1. Sr2MgGa7 (C222): optB86b-vdW (remark: doubtful: it includes the strain energy of another functional's geometry) enthalpy of mixing ΔH_mix from the I4/mmm end members SrGa4 and SrMg4 -43.22 meV atom⁻¹